DFT results

[MS1] hexagonal YScCSe (space group #186), Vac(Se)^0 defect, 32 atoms per supercell: density of states within about 0.4 eV of the Fermi level = 0.221 states/eV per atom
[BEEF-vdW] tetragonal Co3Pt5 (space group #123): density of states within about 0.2 eV of the Fermi level = 0.943 states/eV per atom, spin polarisation near the Fermi level = -57.17 %, largest spin moment on one atom = 1.950 μB